* S migration in bulk Ir: r2SCAN (remark: this method missed its lab check) S–V pair migration energy (Ir sites) 1.97 eV
* S diffusion along the coherent interface of Ir(111) with Ru(0001), matched at 1:1 surface cells, rotated by 0°, Ru strained by 0.5% and 0.5%: PBEsol (remark: the same calculation in r2SCAN missed its lab check; an idealized interface) activation energy for migration of the S–vacancy pair on Ir sites along [-101] 1.87 eV, activation energy for migration of the S–vacancy pair on Ir sites along [1-21] 1.87 eV, migration energy of the S interstitial or interstitialcy along [-101] 1.04 eV, migration energy of the S interstitial or interstitialcy along [1-21] 1.04 eV